1. lithium tantalate (LiTaO$_{3}$) [#15]: DFT-PBE D$_{calc}$ 6.345 g/cm^3, mean nearest-neighbour distance 1.967 Å, a-axis lattice constant 5.599 Å, lattice parameter b 8.857 Å, unit cell dimension c 9.978 Å, cell angle beta (conventional cell) 93.45 deg; vs lab value: LiTaO3 (R3c): density 7450 kg/m³ (single crystal, trigonal 3m)